AcFe<sub>5</sub>P<sub>3</sub> in Cmcm, #63 by r²SCAN → bulk modulus 117 GPa
Pt<sub>3</sub>Ge<sub>5</sub> in P6<sub>3</sub>/mmc, #194 by r²SCAN → enthalpy of formation -0.3 eV/atom
MgGeO<sub>2</sub>(OH)<sub>2</sub> in P2<sub>1</sub>, #4 by HSE06+D3 → calculated minimum direct energy gap 5.41 eV, crystallographic density D<sub>x</sub> 4.42 g cm⁻³
TmFePd<sub>6</sub> in P4/mmm, #123 by PBEsol+DMFT at 600 K with a fixed double counting (remark: 4f levels left out) → proportion of states on the magnetic ions at the poorer edge of the DMFT band gap, defined as 0 if the gap is absent or set by a broad band 0.00 %